Calculated properties

| Formula | Case | Functional | Remark | Maximum spin magnetic moment on a single atom [μB] |
|---|---|---|---|---|
| phenacite-type Ge$_3$N$_4$ | V$_\text{Ge}^{0}$, 28-atom cell | GGA-PBEsol | doubtful | 0.696 |